First-principles data

crystal; symmetry; case; theory; remark; highest stable charge [e]; lowest stable charge [e]
triclinic hafnium zirconate (HfZrO4); P-1; Na interstitial defect (Na(i)), chemically ordered alloy; r²SCAN with HSE06 band edges; "a lower state may be missing; a further charge may be stable"; 1; 0.00